Calculated properties

Crystal; Space group; Method; Bulk modulus B [GPa]
Bi7O5F11; C2; r2SCAN; 65
Ca2Pt4ZnAl3; P-4m2; r2SCAN; 117
C6H4O2N2; P-1; r2SCAN+rVV10; 13
ScZrAu2Zn2; P-3m1; r2SCAN; 113
Ca8Zn3CoSi8O28; P-4; r2SCAN+U; 99
La6CoRu; R-3; r2SCAN; 33
Sr5Mo2N7; P-1; r2SCAN; 72
La8SnSb3Te4; R-3m; r2SCAN+rVV10; 57
Ca2CrTiO6; P21/c; r2SCAN+U; 193
NbRuPdPt; Pmmm; r2SCAN; 263
LaAuOSe; Cmme; r2SCAN; 78
Ba8Bi5S; I-4; r2SCAN+rVV10; 27
MgTaSn; P4/nmm; r2SCAN; 92
Mn2TaSe6; C2/m; r2SCAN+rVV10; 36
Y8Ge5Se; I-4; r2SCAN; 71
LiZnPSe4; I-4; r2SCAN+rVV10; 30
NaBa2Cu3S5; C2/m; r2SCAN; 53
Cu2Cr3GeS8; R-3m; r2SCAN; 96
EuMnOS; P63mc; r2SCAN; 68
Co3(SeO3)3·H2O; P-1; r2SCAN+U; 41
Sc4Co3Cu; P4/mmm; r2SCAN; 99
Sc4HfPt5; P4/mmm; r2SCAN; 146
Sc8P3Te4S; R-3m; r2SCAN; 83
Zr2MnIr4Si3; P-4m2; r2SCAN; 215